{"compound": "LiCdVF₆", "space_group": "P-31c", "method": "DFT-HSE06", "remark": "the magnetic order is undecided", "site magnetic moment (max.) [μ_B]": 1.55, "spontaneous magnetization [T]": 0.21, "ferromagnetic stabilization energy relative to the lowest competing magnetic order [meV per magnetic atom]": 0.0}
{"compound": "FeAl6Si2", "space_group": "P-62m", "method": "DFT-r2SCAN", "site magnetic moment (max.) [μ_B]": 1.00, "spontaneous magnetization [T]": 0.00, "spin polarization ratio at the Fermi energy (absolute value) [%]": 0.00, "ferromagnetic stabilization energy relative to the lowest competing magnetic order [meV per magnetic atom]": -13}
{"compound": "CaCrP₂O₇", "space_group": "P-1", "method": "DFT-HSE06", "remark": "the magnetic order is undecided", "site magnetic moment (max.) [μ_B]": 3.12, "spontaneous magnetization [T]": 0.00}
{"compound": "Ba₂CoH₆", "space_group": "Fm-3m", "method": "DFT-r2SCAN", "site magnetic moment (max.) [μ_B]": 0.47, "spontaneous magnetization [T]": 0.00, "spin polarization ratio at the Fermi energy (absolute value) [%]": 0.00, "ferromagnetic stabilization energy relative to the lowest competing magnetic order [meV per magnetic atom]": -26}